Calculated properties

1. isolated Mn adatom on Ag(111) under 3% biaxial compressive strain: GGA-PBEsol (remark: the same calculation in r2SCAN+rVV10 missed its lab check on metal adatoms) adatom adsorption energy, E$_{ads}$ = E(slab+atom) − E(slab) − E(atom) -2.142 eV
2. a single Cl adatom on bare CoSi2(111), ending in a Si-Co-Si trilayer: RPBE (remark: not checked against measurements) adatom adsorption energy, E$_{ads}$ = E(slab+atom) − E(slab) − E(atom) -2.759 eV
3. single In adatom on bare Ti-terminated TiN(111): r2SCAN+rVV10 (remark: this method missed its lab check on metal adatoms; the slab's magnetism may be an artefact) adatom adsorption energy, E$_{ads}$ = E(slab+atom) − E(slab) − E(atom) -3.271 eV
4. isolated Ag adatom on Pt(111) under 3% biaxial compressive strain: GGA-PBEsol (remark: the same calculation in r2SCAN+rVV10 missed its lab check on metal adatoms) adatom adsorption energy, E$_{ads}$ = E(slab+atom) − E(slab) − E(atom) -2.785 eV
5. a single Pt adatom on W(110) under 3% of biaxial tension: RPBE (remark: the same calculation in r2SCAN+rVV10 missed its lab check on metal adatoms) adatom adsorption energy, E$_{ads}$ = E(slab+atom) − E(slab) − E(atom) -5.982 eV
6. H monomer on Zn(0001): RPBE (remark: not checked against measurements) adatom adsorption energy, E$_{ads}$ = E(slab+atom) − E(slab) − E(atom) -1.697 eV
7. Ni monomer on Ta(100): RPBE (remark: the same calculation in r2SCAN+rVV10 missed its lab check on metal adatoms) adatom adsorption energy, E$_{ads}$ = E(slab+atom) − E(slab) − E(atom) -4.707 eV
8. a single Na adatom on bare GaN(10-10): r2SCAN+rVV10 (remark: this method missed its lab check on metal adatoms) adatom adsorption energy, E$_{ads}$ = E(slab+atom) − E(slab) − E(atom) -1.754 eV
9. a single Zn adatom on 4H-SiC(0001), with one H on each top Si atom: HSE06+D3(BJ)//r2SCAN+rVV10 (remark: the same calculation in r2SCAN+rVV10 missed its lab check on metal adatoms) adatom adsorption energy, E$_{ads}$ = E(slab+atom) − E(slab) − E(atom) -0.236 eV
10. Cl monomer on Fe(100): RPBE (remark: not checked against measurements) adatom adsorption energy, E$_{ads}$ = E(slab+atom) − E(slab) − E(atom) -3.682 eV
11. single B adatom on clean TaC(100): rev-vdW-DF2 (remark: not checked against measurements) adatom adsorption energy, E$_{ads}$ = E(slab+atom) − E(slab) − E(atom) -4.756 eV
12. single Cu adatom on Ru-substituted Al(111) (Ru in 1/4 of the top layer): RPBE (remark: the same calculation in r2SCAN+rVV10 missed its lab check on metal adatoms; a lower site was missed; a lower site may have been missed; the adatom is metastable, as it's lower once it enters or rearranges the surface; the adatom is partly embedded, or the surface buckles under it; the added element's arrangement is assumed) adatom adsorption energy, E$_{ads}$ = E(slab+atom) − E(slab) − E(atom) -2.384 eV